Calculated properties

Crystal; Case; Method; Remark; Result
dried amorphous SiO2, with strained, exposed Si and 1.4 free OH per nm²; "C atom (bonded to 3 H and C; one of 4 alike) of intact adsorbed Si(OEt)4, coverage 0.69 per nm²"; r2SCAN ΔSCF on r2SCAN+rVV10 geometries; "not checked against measurements; one small patch, and a learned potential made the glass; the surface is metastable, as it has a lower form; at best metastable, as a reacted form is lower"; "core-level C 1s binding-energy shift (relative to C bonded to 3 H and C in gaseous Si(OEt)4) 0.56 eV; initial-state part of the C 1s shift (relative to C bonded to 3 H and C in gaseous Si(OEt)4) 1.14 eV; final-state (screening) part of the C 1s shift (relative to C bonded to 3 H and C in gaseous Si(OEt)4) -0.58 eV"
clean Ge(100)-p(2×2) surface with asymmetric dimers; "C atom (bonded to 2 H, C and Ga; C-C 1.52 Å, C-Ga 2.07 Å) of intact adsorbed GaEt3, adsorbate coverage of 0.78 per nm²"; HSE06 ΔSCF on r2SCAN+rVV10 geometries; "not checked against measurements; at best metastable, as a reacted form is lower"; core-level C 1s binding-energy shift (relative to C bonded to 2 H, C and Ga in gaseous GaEt3) -1.37 eV
adsorbate-free Al(111); "C atom (bonded to F and 2 C; one of 2 alike) of intact adsorbed hexafluorobutadiene, adsorbate coverage of 0.91 per nm²"; RPBE ΔSCF on r2SCAN+rVV10 geometries; "not checked against measurements; at best metastable, as a reacted form is lower"; core-level C 1s binding-energy shift (relative to C bonded to 2 C and F in gaseous C4F6, after adding the adsorbate-free surface's work function) -3.72 eV
hydroxylated m-ZrO₂(1̄11) at a bridging OH coverage of 4.5 nm⁻²; "C atom (bonded to 2 H, N and C; one of 4 alike) of intact adsorbed SiH2(NEt2)2, adsorbate coverage of 0.75 per nm²"; r2SCAN ΔSCF on r2SCAN+rVV10 geometries; "not checked against measurements; a bond of the surface opens"; "core-level C 1s binding-energy shift (relative to C bonded to 2 H, N and C in gaseous SiH2(NEt2)2) -1.23 eV; initial-state part of the C 1s shift (relative to C bonded to 2 H, N and C in gaseous SiH2(NEt2)2) 0.00 eV; final-state (screening) part of the C 1s shift (relative to C bonded to 2 H, N and C in gaseous SiH2(NEt2)2) -1.23 eV"
β-Si₃N₄(101̄0) (4.5 NH₂/nm², 4.5 NH/nm²); "C atom (bonded to 3 H and N; one of 8 alike) of intact adsorbed Hf(NMe2)4, adsorbate coverage of 0.76 per nm²"; r2SCAN ΔSCF on r2SCAN+rVV10 geometries; not checked against measurements; "core-level C 1s binding-energy shift (relative to C bonded to 3 H and N in gaseous Hf(NMe2)4, a mean over 8 such atoms) -1.93 eV; initial-state part of the C 1s shift (relative to C bonded to 3 H and N in gaseous Hf(NMe2)4, a mean over 8 such atoms) -1.17 eV; final-state (screening) part of the C 1s shift (relative to C bonded to 3 H and N in gaseous Hf(NMe2)4, a mean over 8 such atoms) -0.76 eV"
surface-hydroxylated (0001) α-Al₂O₃ (areal density of bridging OH = 15.3 nm⁻²); "C atom (in a molecule with no bond to the surface; bonded to 3 H and Hf) of intact adsorbed Hf(MeCp)2Me(OMe), adsorbate coverage of 0.73 per nm²"; PBEsol ΔSCF on r2SCAN+rVV10 geometries; not checked against measurements; core-level C 1s binding-energy shift (relative to C bonded to 3 H and Hf in gaseous Hf(MeCp)2Me(OMe)) -0.58 eV
clean monoclinic HfO₂(1̄11) surface; C atom (bonded to 2 O and C, and to O of the surface) of intact adsorbed CF3COOH, adsorbate coverage of 0.76 per nm²; PBEsol ΔSCF on r2SCAN+rVV10 geometries; "not checked against measurements; at best metastable, as a reacted form is lower; a bond of the surface opens"; core-level C 1s binding-energy shift (relative to C bonded to 2 O and C in gaseous CF3COOH) -1.55 eV
adsorbate-free Ir(111); "C atom (bonded to 3 H and C; one of 3 alike) of intact adsorbed dicobalt hexacarbonyl tert-butylacetylene, adsorbate coverage of 0.63 per nm²"; RPBE ΔSCF on r2SCAN+rVV10 geometries; "not checked against measurements; partly dissociated, with a bond stretched by over 18%; at best metastable, as a reacted form is lower"; core-level C 1s binding-energy shift (relative to C bonded to 3 H and C in gaseous CCTBA, after adding the adsorbate-free surface's work function) -1.56 eV
adsorbate-free Ru(0001); "C atom (bonded to 3 H and C; one of 3 alike) of intact adsorbed dicobalt hexacarbonyl tert-butylacetylene, adsorbate coverage of 0.63 per nm²"; r2SCAN ΔSCF on r2SCAN+rVV10 geometries; "not checked against measurements; partly dissociated, with a bond stretched by over 18%; a charge-transfer final state, so the main line may lie higher"; "core-level C 1s binding-energy shift (relative to C bonded to 3 H and C in gaseous CCTBA, after adding the adsorbate-free surface's work function) -1.50 eV; final-state (screening) part of the C 1s shift (relative to C bonded to 3 H and C in gaseous CCTBA, after adding the adsorbate-free surface's work function) -1.55 eV"
TiN(111) slab capped by a complete layer of NH in place of the next N plane; C atom (bonded to O and 2 C, and to Ti of the surface) of intact adsorbed hexafluoroacetylacetone (enol), adsorbate coverage of 1.08 per nm²; PBEsol ΔSCF on r2SCAN+rVV10 geometries; "not checked against measurements; an idealized termination; a bond of the surface opens"; core-level C 1s binding-energy shift (relative to C bonded to O and 2 C in gaseous Hhfac, 1.31, 1.36 and 1.52 Å from its heavy neighbours, after adding the adsorbate-free surface's work function) -6.03 eV
Si₀.₅Ge₀.₅(100)-2×1 with 1 ML of Cl (one on every dimer atom); "C atom (in C2H5; bonded to 2 H and C, and to Ge of the surface) of reacted ZnEt2 (split into C2H5ClZn (with Cl from the slab, on Cl) and C2H5 (on Ge)), adsorbate coverage of 0.82 per nm²"; r2SCAN ΔSCF on r2SCAN+rVV10 geometries; "not checked against measurements; one random arrangement of the alloy; other products may be lower"; "core-level C 1s binding-energy shift (relative to C bonded to 2 H, C and Zn in gaseous ZnEt2) 0.02 eV; initial-state part of the C 1s shift (relative to C bonded to 2 H, C and Zn in gaseous ZnEt2) 2.03 eV; final-state (screening) part of the C 1s shift (relative to C bonded to 2 H, C and Zn in gaseous ZnEt2) -2.01 eV"
SiO₂/4H-SiC (polar faces); "C atom (bonded to 3 Si at 1.84 to 1.90 Å and 1 Sb at 2.14 Å; bonded to the added Sb; 1.4 Å into the 4H-SiC from the interface at the Si face (0001) of 4H-SiC) at a Si dangling bond (backed by three C) with Sb in place of the Si (charge 0; 0.3 Å into the 4H-SiC from the interface at the Si face (0001) of 4H-SiC) in a stack"; HSE06 ΔSCF; "atoms' shifts narrowly missed their lab check; one small model of the interface"; core-level C 1s binding-energy shift (relative to the same atom without the defect) -0.14 eV
bare Cu(111); "C atom (in C5H5; bonded to H and 2 C, and to Cu of the surface; one of 5 alike) of reacted LaCp3 (split into C10H10La (on Cu) and C5H5 (on Cu)), coverage 1.14 per nm²"; r2SCAN ΔSCF on r2SCAN+rVV10 geometries; "not checked against measurements; other products may be lower"; "core-level C 1s binding-energy shift (relative to C bonded to H, 2 C and La in gaseous LaCp3, after adding the adsorbate-free surface's work function) -0.50 eV; initial-state part of the C 1s shift (relative to C bonded to H, 2 C and La in gaseous LaCp3, after adding the adsorbate-free surface's work function) 1.93 eV; final-state (screening) part of the C 1s shift (relative to C bonded to H, 2 C and La in gaseous LaCp3, after adding the adsorbate-free surface's work function) -2.43 eV"